compound & theory & electron effective mass m* [m₀] & experiment \\
\hline
gamma-CuI & GFN1-xTB (tight binding) & 0.16 & electron mass = 0.3 m_e (from emission band temperature shift, exciton-electron collision emission) \\